{"compound": "orthorhombic TiVSi4", "space_group": "Amm2", "system": "(010) slab, 5.2 Å film", "method": "DFT (PBE)", "work function [eV]": 4.50}
{"compound": "monoclinic VTaTe4", "space_group": "P2/m", "system": "freestanding sheet, 1 layer", "method": "DFT (PBE)", "work function [eV]": 4.40}
{"compound": "MnGa", "system": "slab model of the (110) surface, about 9 Å thick ({100} on the underlying cubic axes), with Al for the outermost Ga", "method": "DFT-LDA", "work function [eV]": 4.63}
{"compound": "hexagonal TaN", "space_group": "P6_3/mmc", "system": "(10-10) slab, 10.0 Å film", "method": "DFT (PBE)", "work function [eV]": 4.33, "measured": "TaN (phase not stated): work function = 4.3 eV (film, approximate, gate metal)"}
{"compound": "orthorhombic TiGeSi", "space_group": "F222", "system": "(110) slab, 4.2 Å film", "method": "DFT (PBEsol)", "work function [eV]": 3.86}
{"compound": "trigonal TiSSe", "space_group": "P3m1", "system": "freestanding sheet, 4 layers", "method": "DFT (PBE)", "remark": "doubtful", "work function [eV]": 5.53}
{"compound": "monoclinic ordered Ta0.5Nb0.5C", "space_group": "C2/m", "system": "(100) slab, 11.1 Å film", "method": "DFT (PBEsol)", "work function [eV]": 3.70}
{"compound": "tetragonal Ir2NiSi6", "space_group": "I4/mmm", "system": "(100) slab, 5.9 Å film", "method": "r2SCAN meta-GGA", "work function [eV]": 4.91}